Calculated properties

According to a dielectric-dependent hybrid with spin–orbit coupling, the PbZr0.25Hf0.75O3/SrSnO3 heterojunction, pseudomorphic on PbZr0.25Hf0.75O3(001) (remark: this method failed a lab check: barrier for electrons) has a conduction band offset Ec(SrSnO3) − Ec(PbZr0.25Hf0.75O3) of -0.898 eV. At the r2SCAN+rVV10 level, orthorhombic TiSi(001) on top of cubic CdTe(110) (remark: this method failed a lab check: work of separation) shows a work of separation per unit area of 1.15 J/m². According to a dielectric-dependent hybrid with spin–orbit coupling, La0.5Y0.5Al0.75In0.25O3/LaGa0.5Sc0.5O3 on NaNbO3(001) has a valence band offset Ev(La0.5Y0.5Al0.75In0.25O3) − Ev(LaGa0.5Sc0.5O3) of -0.198 eV, a computed band gap Eg of La0.5Y0.5Al0.75In0.25O3 of 6.973 eV and a computed band gap Eg of LaGa0.5Sc0.5O3 of 6.750 eV. At the r2SCAN+rVV10 level, Fm-3m ThP(100) on F-43m HfPdSn(100) (remark: this method failed a lab check: work of separation) shows a work of separation per unit area of 1.66 J/m². According to hybrid DFT (HSE06), the cubic SiGe(110)/tetragonal AlInP2(100) [zincblende (110)] interface (remark: not checked against measurements) has a valence band offset Ev(SiGe) − Ev(AlInP2) of 0.98 eV and a conduction band offset Ec(SiGe) − Ec(AlInP2) of -0.18 eV. At the hybrid DFT (HSE06) level, SiO2/Si(110) abrupt interface with S substituted for Si (1.59×10¹⁴ per cm²) (remark: another sort of site lies lower; an idealized interface; this method failed its lab check) shows a segregation energy relative to bulk silicon of -2.07 eV and an upward shift of the SiO2 band edges relative to silicon caused by the dopant of -0.54 eV. According to HSE06 with spin–orbit coupling, the Al0.625Ga0.375As0.375Sb0.625/GaAs0.1875Sb0.8125 heterojunction, pseudomorphic on InP(001) has a conduction band offset Ec(GaAs0.1875Sb0.8125) − Ec(Al0.625Ga0.375As0.375Sb0.625) of -0.301 eV, a valence band offset Ev(Al0.625Ga0.375As0.375Sb0.625) − Ev(GaAs0.1875Sb0.8125) of -0.453 eV, a computed band gap Eg of Al0.625Ga0.375As0.375Sb0.625 of 1.384 eV and a computed band gap Eg of GaAs0.1875Sb0.8125 of 0.630 eV. According to a dielectric-dependent hybrid with spin–orbit coupling, the CaHfO3/LaScO3 heterojunction, pseudomorphic on CaHfO3(001) has a valence band offset Ev(CaHfO3) − Ev(LaScO3) of -0.510 eV, a computed band gap Eg of CaHfO3 of 6.698 eV and a computed band gap Eg of LaScO3 of 6.201 eV.